Task: estimate the HISS result for a Si dangling bond (backed by two Si and one Ge, a centre of the Pb family) near the interface of SiO2/Si0.75Ge0.25(001) strained to Si (0.9 Å into the Si0.75Ge0.25 from interface 1, total charge 0, reaction: Si• + HF → Si-F + H) (remark: one path at one site in one model; not checked against measurements).
Answer: asymptotic reaction energy (separated reactants to separated products) 0.21 eV